DFT results

Formula & Case & Method & Length of the new Si-Sn bond in the product [Å] & Length of the new Si-H bond in the product [Å] \\
\hline
H-covered Ge(001)-2×1 & reaction SiH4(g) + H* → SiH3* + H2(g) (exchange with a surface group; the molecule's Si atom gives one of its own H atoms to the leaving group, and takes the surface's) at a surface Sn atom next to Ge, A = 2.56 nm² per surface cell & r2SCAN+rVV10 & 2.58 & 1.49 \\